Calculations on cubic LiHg (Pm-3m) (at the lattice parameters of LiPb) with MS2 yield a near-Fermi-level density of states (DOS, window half-width ≈ 0.2 eV) of 0.353 states/eV per atom and a ⟨v<sub>F</sub>⟩ of 10.84 10⁵ m/s. With GW (G0W0@PBE), we obtain for ZnTe (zinc telluride) a theoretical band gap of 2.27 eV. In experiments on it, the band gap is 2.25 eV (zinc blende).